Calculated properties

DFT (r2SCAN) run on YbCoIn5 [No. 123] finished: occupation n_5d per Yb atom = 2.3, centre of gravity of the occupied Yb 5d states with respect to the Fermi energy = -3.10 eV, occupation n_4f per Yb atom = 13.7, centre of gravity of the occupied Yb 4f states with respect to the Fermi energy = -0.47 eV, occupation n_3d per Co atom = 8.0, centre of gravity of the occupied Co 3d states with respect to the Fermi energy = -1.53 eV
r²SCAN+rVV10 run on C18H12F4N2S2 [P21/c] finished: occupation n_3p per S atom = 3.7, centre of gravity of the occupied S 3p states with respect to the top of the valence band = -3.30 eV, occupation n_2p per F atom = 5.2, centre of gravity of the occupied F 2p states with respect to the top of the valence band = -6.30 eV
DFT (r2SCAN) run on Ti2Nb4C3S3 [No. 15] finished: occupation n_3d per Ti atom = 2.8, centre of gravity of the occupied Ti 3d states with respect to the Fermi energy = -3.37 eV, occupation n_4d per Nb atom = 4.1, centre of gravity of the occupied Nb 4d states with respect to the Fermi energy = -4.03 eV, occupation n_2p per C atom = 3.3, centre of gravity of the occupied C 2p states with respect to the Fermi energy = -4.52 eV
DFT (r2SCAN) run on KNaZnO2 [No. 15] finished: occupation n_3p per K atom = 6.0, centre of gravity of the occupied K 3p states with respect to the top of the valence band = -13.29 eV, occupation n_3d per Zn atom = 10, centre of gravity of the occupied Zn 3d states with respect to the top of the valence band = -4.66 eV, occupation n_2p per O atom = 5.4, centre of gravity of the occupied O 2p states with respect to the top of the valence band = -1.58 eV
DFT (r2SCAN) run on Ti2NbSb2 [No. 36] finished: occupation n_5p per Sb atom = 3.7, centre of gravity of the occupied Sb 5p states with respect to the Fermi energy = -3.63 eV
DFT (r2SCAN) run on ScRh2Ge2 [No. 139] finished: occupation n_3d per Sc atom = 1.7, centre of gravity of the occupied Sc 3d states with respect to the Fermi energy = -2.09 eV, occupation n_4d per Rh atom = 8.4, centre of gravity of the occupied Rh 4d states with respect to the Fermi energy = -3.17 eV, occupation n_4s per Ge atom = 1.3, centre of gravity of the occupied Ge 4s states with respect to the Fermi energy = -9.79 eV
DFT (r2SCAN) run on Li4RhIrO6 [No. 5] finished: occupation n_4d per Rh atom = 7.2, centre of gravity of the occupied Rh 4d states with respect to the top of the valence band = -3.04 eV, occupation n_5d per Ir atom = 6.5, centre of gravity of the occupied Ir 5d states with respect to the top of the valence band = -4.31 eV, occupation n_2p per O atom = 5.0, centre of gravity of the occupied O 2p states with respect to the top of the valence band = -4.16 eV
r²SCAN+rVV10 run on Ba2LaSnSe5 [No. 36] finished: occupation n_5p per Ba atom = 6.0, centre of gravity of the occupied Ba 5p states with respect to the Fermi energy = -13.86 eV, occupation n_5d per La atom = 1.8, occupation n_4f per La atom = 0.2, centre of gravity of the occupied La 4f states with respect to the Fermi energy = -2.38 eV, occupation n_5s per Sn atom = 1.5
DFT (r2SCAN) run on La2ScTaO7 [No. 74] finished: occupation n_5d per Ta atom = 2.3, centre of gravity of the occupied Ta 5d states with respect to the top of the valence band = -3.81 eV, occupation n_2p per O atom = 4.9, centre of gravity of the occupied O 2p states with respect to the top of the valence band = -2.13 eV
r²SCAN+rVV10 run on Ba2InCrTe5 [No. 36] finished: occupation n_5p per Ba atom = 6.0, centre of gravity of the occupied Ba 5p states with respect to the top of the valence band = -13.36 eV, occupation n_5s per In atom = 1.1, centre of gravity of the occupied In 5s states with respect to the top of the valence band = -6.50 eV, occupation n_5p per In atom = 1.8, occupation n_3d per Cr atom = 4.7
DFT (r2SCAN) run on Zr2Ga3 [No. 43] finished: occupation n_4d per Zr atom = 3.1, centre of gravity of the occupied Zr 4d states with respect to the Fermi energy = -1.71 eV, occupation n_4s per Ga atom = 1.0, centre of gravity of the occupied Ga 4s states with respect to the Fermi energy = -6.65 eV, occupation n_4p per Ga atom = 2.2, centre of gravity of the occupied Ga 4p states with respect to the Fermi energy = -3.12 eV
r²SCAN+rVV10 run on C7H4Cu2N6 [P212121] finished: occupation n_3d per Cu atom = 9.7, centre of gravity of the occupied Cu 3d states with respect to the top of the valence band = -1.20 eV, occupation n_2p per C atom = 2.5, centre of gravity of the occupied C 2p states with respect to the top of the valence band = -5.80 eV, occupation n_2p per N atom = 3.3, centre of gravity of the occupied N 2p states with respect to the top of the valence band = -5.49 eV
DFT (r2SCAN) run on LaCuAl4Ge2 [No. 166] finished: occupation n_5d per La atom = 2.1, centre of gravity of the occupied La 5d states with respect to the Fermi energy = -2.86 eV, occupation n_4f per La atom = 0.2, centre of gravity of the occupied La 4f states with respect to the Fermi energy = -1.90 eV, occupation n_3d per Cu atom = 9.7, centre of gravity of the occupied Cu 3d states with respect to the Fermi energy = -4.64 eV
DFT (r2SCAN) run on Rb3PaGe2O8 [No. 164] finished: occupation n_4p per Rb atom = 6.0, centre of gravity of the occupied Rb 4p states with respect to the top of the valence band = -9.47 eV, occupation n_6d per Pa atom = 1.7, centre of gravity of the occupied Pa 6d states with respect to the top of the valence band = -3.59 eV, occupation n_5f per Pa atom = 1.5, centre of gravity of the occupied Pa 5f states with respect to the top of the valence band = -2.55 eV
DFT (r2SCAN) run on HfZrCoAs [No. 11] finished: occupation n_5d per Hf atom = 3.1, centre of gravity of the occupied Hf 5d states with respect to the Fermi energy = -2.19 eV, occupation n_4d per Zr atom = 3.1, centre of gravity of the occupied Zr 4d states with respect to the Fermi energy = -2.21 eV, occupation n_3d per Co atom = 7.8, centre of gravity of the occupied Co 3d states with respect to the Fermi energy = -1.97 eV
DFT (r2SCAN) run on La4Pd2Au5 [No. 10] finished: occupation n_5d per La atom = 2.1, centre of gravity of the occupied La 5d states with respect to the Fermi energy = -2.79 eV, occupation n_4f per La atom = 0.2, centre of gravity of the occupied La 4f states with respect to the Fermi energy = -2.64 eV, occupation n_4d per Pd atom = 9.3, centre of gravity of the occupied Pd 4d states with respect to the Fermi energy = -3.24 eV
DFT (r2SCAN) run on TlFe3Te3 [No. 11] finished: occupation n_6s per Tl atom = 1.9, centre of gravity of the occupied Tl 6s states with respect to the Fermi energy = -5.30 eV, occupation n_6p per Tl atom = 1.1, occupation n_3d per Fe atom = 6.7, centre of gravity of the occupied Fe 3d states with respect to the Fermi energy = -2.96 eV, occupation n_5s per Te atom = 1.8
r²SCAN+U run on YCoFeO5 [P21/c] finished: occupation n_4d per Y atom = 1.1, centre of gravity of the occupied Y 4d states with respect to the top of the valence band = -3.54 eV, occupation n_3d per Co atom = 6.9, centre of gravity of the occupied Co 3d states with respect to the top of the valence band = -4.06 eV, occupation n_3d per Fe atom = 5.7, centre of gravity of the occupied Fe 3d states with respect to the top of the valence band = -5.88 eV
r²SCAN+rVV10 run on Ni2Te3Se [No. 12] finished: occupation n_3d per Ni atom = 8.8, centre of gravity of the occupied Ni 3d states with respect to the Fermi energy = -2.61 eV, occupation n_5s per Te atom = 1.9, centre of gravity of the occupied Te 5s states with respect to the Fermi energy = -11.83 eV, occupation n_5p per Te atom = 4.1, centre of gravity of the occupied Te 5p states with respect to the Fermi energy = -3.69 eV
r²SCAN+rVV10 run on GaSn2Bi [No. 123] finished: occupation n_5p per Sn atom = 2.2, centre of gravity of the occupied Sn 5p states with respect to the Fermi energy = -3.40 eV, occupation n_6s per Bi atom = 1.8, centre of gravity of the occupied Bi 6s states with respect to the Fermi energy = -10.75 eV, occupation n_6p per Bi atom = 2.9, centre of gravity of the occupied Bi 6p states with respect to the Fermi energy = -3.14 eV
DFT (r2SCAN) run on Hf2MnIr [No. 225] finished: occupation n_5d per Hf atom = 3.0, centre of gravity of the occupied Hf 5d states with respect to the Fermi energy = -3.08 eV, occupation n_3d per Mn atom = 6.0, centre of gravity of the occupied Mn 3d states with respect to the Fermi energy = -1.45 eV, occupation n_5d per Ir atom = 7.8, centre of gravity of the occupied Ir 5d states with respect to the Fermi energy = -4.07 eV
DFT (r2SCAN) run on Ca2Ag3F8 [No. 12] finished: occupation n_4d per Ag atom = 9.7, centre of gravity of the occupied Ag 4d states with respect to the Fermi energy = -1.98 eV, occupation n_2p per F atom = 5.7, centre of gravity of the occupied F 2p states with respect to the Fermi energy = -3.37 eV
DFT (r2SCAN) run on La2WN3 [No. 71] finished: occupation n_5d per La atom = 1.5, centre of gravity of the occupied La 5d states with respect to the Fermi energy = -3.37 eV, occupation n_4f per La atom = 0.2, centre of gravity of the occupied La 4f states with respect to the Fermi energy = -2.66 eV, occupation n_5d per W atom = 3.9, centre of gravity of the occupied W 5d states with respect to the Fermi energy = -3.63 eV
DFT (r2SCAN) run on Ba3Au4Zn7 [C2/m] finished: occupation n_5p per Ba atom = 6.0, centre of gravity of the occupied Ba 5p states with respect to the Fermi energy = -13.78 eV, occupation n_5d per Au atom = 9.8, centre of gravity of the occupied Au 5d states with respect to the Fermi energy = -4.70 eV, occupation n_3d per Zn atom = 10, centre of gravity of the occupied Zn 3d states with respect to the Fermi energy = -7.49 eV